Computed values

Within PBEsol+U, Cs2PuBr5Cl (space group Cm) (remark: doubtful: it includes the strain energy of another functional's geometry) is found to have an energy of mixing from Cs2PuCl6 and Cs2PuBr6 in the P-3m1 structure of 1.712 meV/atom.